optB88-vdW//rev-vdW-DF2 predicts that W deposition via WBr₅(g) + 5/2 BH₃(g) → W(s) + 5/2 BHBr₂(g) + 5/2 H₂(g) (remark: this method missed its lab check, putting depositions too far uphill) has a reaction energy (electronic) of -2.60 eV, a Gibbs reaction energy at 200 °C, all gases at 1 bar each of -3.55 eV, a Gibbs reaction energy at 300 °C, all gases at 1 bar each of -3.71 eV and a Gibbs reaction energy at 400 °C, all gases at 1 bar each of -3.88 eV.